Calculated properties

crystal  system  functional  remark  result
ferroelectric orthorhombic hafnium oxide  H_i defect, charge -1, C1 symmetry, atom: the defect's H, with 3 Hf and 5 O as neighbours  r2SCAN  -  highest local vibrational mode (LVM) frequency with only this atom allowed to move 1583 cm⁻¹; Einstein wavenumber along the intermediate principal axis (all other atoms fixed) 1316 cm⁻¹; single-atom vibrational frequency in the softest direction with all other atoms frozen 1076 cm⁻¹
Nb substituting for one Al atom at a depth of 2.2 Å in Al/Ir-terminated IrAl(110)  -  rev-vdW-DF2  -  Δz of Nb from the topmost clean-surface atoms (positive outward) -2.11 Å; Nb offset from the lattice site 0.14 Å; shortest Nb–Ir distance 2.52 Å; shortest Nb–Al distance 2.99 Å; Bader charge on Nb 1.49 e; Δr_max (host atoms) 0.15 Å
2H-tungsten diselenide  Ge_Se defect  r2SCAN+rVV10  this charge state isn't settled  Q_Bader(Ge), q = 0 -0.02 e
reaction CrOF(g) → CrO(g) + F(g)  -  ωB97M-V//ωB97X-D3(BJ)  not checked against measurements  0 K bond dissociation energy 5.59 eV
amorphous multicomponent oxide with In, Ga and Zn cations in a mole ratio of 2:1:1  O atom (bonded to 2 In and 1 Ga at 1.87 to 2.10 Å), non-defective cell, melt-quench realization 3  LAK on r2SCAN geometries  such values missed their lab check; a learned potential made the glass  C_Q (e²qQ/h) of ¹⁷O 3.76 MHz
germanium  Mn_i defect, ground-state structure at each charge state q  r2SCAN  -  relaxation volume for q = +2, EF at the VBM 16.2 Å3; charge-state +2 relaxation volume, Fermi level pinned to the conduction band edge 31.2 Å3; strain derivative of the defect formation energy, dE_f/dε, for biaxial tension in the (001) plane, q = +2, EF at the VBM -95 meV/%; formation energy strain slope, uniaxial tension ∥ [110], q = +2, EF − E_VBM = 0 -47 meV/%
methylated amorphous SiO2 (a model of SiOCH), with 2.8 Si-CH3 and 1.4 OH per nm²  reaction O-[C4H12NSi]* + Hf(NMe2)4 → O-Hf(NMe2)3* + [C4H12NSi]NMe2 (Hf(NMe2)4 = tetrakis(dimethylamido)hafnium) at a full inhibitor layer of bis(dimethylamino)dimethylsilane (bound by SiMe2(NMe2)2 + H* → SiC4H12N* + C2H7N; 0.7 per nm²), 1.45 nm² cell  r2SCAN+rVV10  one patch of a glass that a learned potential made; the slab may have a lower form  Bader charge on the reacting O atom in the transition state -1.67 e; Bader charge on the reacting Si atom in the transition state 3.05 e; Bader charge on the reacting Hf atom in the transition state 2.43 e; Bader charge on the reacting N atom in the transition state -1.28 e
amorphous multicomponent oxide with In, Ga and Zn cations in a mole ratio of 2:2:1  In atom (bonded to 6 O; 3.55 Å from the defect) at interstitial H (charge -1; as a hydroxyl; nearest metals In at 2.6 Å, In at 2.6 Å, In at 2.7 Å, Ga at 2.8 Å and In at 2.8 Å)  r2SCAN  not checked against measurements; a learned potential made the glass; it may ionize in a larger cell; metals trap two of the electrons, and in HSE06 such forms are almost never as stable as charge +1; without the cell's charged background, about 0.2 eV higher per unit of positive charge; with the core hole its sign may differ  ΔEB(In 1s, initial state) with respect to the pristine-film In average -0.29 eV; defect-induced initial-state shift in the In 1s binding energy of the same atom 0.00 eV